Crystal, Case, Method, Remark, ⁷⁵As isotropic hfcc [MHz], Axial component T of the As-75 hyperfine tensor (A∥ = a_iso + 2T) [MHz]
zincblende GaAs, "substitutional Ir on the Ga site, charge +1, spin 1/2, about C3v symmetry, nucleus: As with 4 Ga at 2.45 to 2.46 Å, 6.14 Å from the atom with the most spin, mean of 3 alike", r2SCAN on HSE06 geometries, sensitive to the k-mesh; the isotropic part lacks core polarization; in a test radical the isotropic part was over 25% off the all-electron value, 47.4, 5.53